Simulation summary

| crystal | space group | functional | result |
|---|---|---|---|
| tetragonal Mg₄RhPd | No. 125 | DFT-r2SCAN | magnetic moment 0.0 μB per atom |
| trigonal Co₂GaGe₂ | No. 164 | DFT-r2SCAN | density 8.23 g/cm³; energy relative to competing phases 50 meV per atom; cohesive energy of the solid 4.08 eV atom⁻¹; electronic DOS g(EF) 0.30 per eV per atom |
| Bi2Nb10O7 | I4/mmm | DFT-r2SCAN | enthalpy of formation -1.6 eV atom⁻¹ |
| monoclinic K₂Na₂Sr₂Hg₂BiSbAs₂ | No. 6 | DFT-r2SCAN | density 5.49 g/cm³; energy relative to competing phases 7 meV per atom; cohesive energy of the solid 2.32 eV atom⁻¹ |
| tetragonal FeSbO₄ | No. 109 | r2SCAN+U, with HSE06's ε∞ | εs 15 |
| cubic ReO₃ | - | the Boltzmann equation for a metal (r2SCAN, scaled by Ziman's formula, with PBEsol's spin-orbit correction) | Ziman resistivity ρe-ph at T = 77 K (r²SCAN plus SOC correction, if any) 0.37 μΩ cm |
| NaGaSb4 | Pc | r2SCAN+rVV10 | theoretical band-gap energy 0.2 eV |
| tetragonal CdZn₂As₂ | No. 137 | DFT-HSE06 | theoretical band-gap energy 0.8 eV |